DFT results

La2Ni4CoSi3 (P-4m2, No. 115), +1.8% shear deformation between [100] and [001] by PBEsol → density of states within about 0.2 eV of the Fermi energy 0.908 states/eV per atom, spin polarisation in the vicinity of the Fermi level -22.52 %, maximum atom-resolved spin moment 1.569 Bohr magnetons, E_strained − E_unstrained 1.083 meV/atom, shearing stress (τ) 1.232 GPa
Fe6GaGe (P4/mmm, No. 123) by GAM → density of states within about 0.2 eV of the Fermi energy 0.565 states/eV per atom, spin polarisation in the vicinity of the Fermi level -23.16 %, maximum atom-resolved spin moment 2.652 Bohr magnetons
Rh2VAl (Fm-3m, No. 225) by PBEsol → density of states within about 0.2 eV of the Fermi energy 1.329 states/eV per atom, Fermi-surface average of v_F 1.793 10⁵ m/s, spin polarisation in the vicinity of the Fermi level 63.59 %, maximum atom-resolved spin moment 1.076 Bohr magnetons
Sr2IrPtGa4 (Amm2, No. 38), +1.5% isotropic strain within the (001) plane by optB88-vdW → density of states within about 0.2 eV of the Fermi energy 0.433 states/eV per atom
Nb3Ru4In (R-3m, No. 166), +1.5% isotropic strain within the (0001) plane by rMS-RPBEl → density of states within about 0.2 eV of the Fermi energy 1.099 states/eV per atom
Au7Ni2 (P-31m, No. 162), uniaxial strain ∥ [1-100]: -1.5%, transverse dimensions constant by r2SCAN → density of states within about 0.2 eV of the Fermi energy 0.577 states/eV per atom, E_strained − E_unstrained 2.410 meV/atom, uniaxial stress (tension positive) -3.309 GPa
Fe5Pt3 (I-4m2, No. 119), external pressure of 3 GPa by r2SCAN → density of states within about 0.2 eV of the Fermi energy 0.712 states/eV per atom, spin polarisation in the vicinity of the Fermi level -70.71 %, maximum atom-resolved spin moment 3.142 Bohr magnetons
Hf8Zn (I4/mmm, No. 139), external pressure of 1 GPa by r2SCAN → density of states within about 0.2 eV of the Fermi energy 0.874 states/eV per atom
SnMoS4 (Cm, No. 8), at the lattice parameters of SnMoSe4 by rev-vdW-DF2 (remark: doubtful: the average over energy may be far from the value at the Fermi level itself, and can even change the other way) → density of states within about 0.2 eV of the Fermi energy 0.437 states/eV per atom
V4Al (Fmmm) by LDA → density of states within about 0.2 eV of the Fermi energy 1.389 states/eV per atom
MgFe2B2 (I4/mmm) by LDA (remark: not the ground state) → density of states within about 0.2 eV of the Fermi energy 0.621 states/eV per atom, spin polarisation in the vicinity of the Fermi level -52.42 %, maximum atom-resolved spin moment 1.078 Bohr magnetons
ThPb (R-3m) by PBEsol (remark: doubtful) → density of states within about 0.2 eV of the Fermi energy 0.819 states/eV per atom, Fermi-surface average of v_F 5.023 10⁵ m/s
CsCl-type RhIn (Pm-3m, No. 221), -1.5% isotropic strain within the (001) plane by LDA → density of states within about 0.2 eV of the Fermi energy 0.418 states/eV per atom, Fermi-surface average of v_F 4.998 10⁵ m/s
La2Co4InGa3 (P-4m2, No. 115) by r2SCAN → density of states within about 0.2 eV of the Fermi energy 0.605 states/eV per atom
Ta3Nb (Cmcm, No. 63), +2.25% shear deformation between [001] and [100] by mBEEF → density of states within about 0.2 eV of the Fermi energy 1.350 states/eV per atom
Ta2HfSiC4 (P3m1, No. 156), at the lattice parameters of Ta2TiSiC4 by r2SCAN → density of states within about 0.2 eV of the Fermi energy 0.411 states/eV per atom, Hill-averaged shear modulus G_H 55.50 GPa, modulus of elasticity (Hill average) 154.4 GPa, c11 350.6 GPa, c12 170.1 GPa, c13 209.7 GPa